Computed values

Within GW (G0W0 from r²SCAN), tetragonal GaInTe₅ in I-4 (start: r²SCAN) is found to have a calculated band-gap energy of 1.6 eV. Within HSE06 hybrid DFT, orthorhombic In₄S₃ in Pnnm (carriers: holes, level: amset-hse06, length: 16, thickness: 5, oxide: 1, gates: 2, supply: 0.7, off: -8) is found to have a pMOS SS of 79 mV per decade, a PMOS DIBL of 113 mV/V, a hole mobility μ_h in the channel direction of 101 cm²/(V s) and a hole–polar-phonon scattering rate in the channel of 88.3 per ps.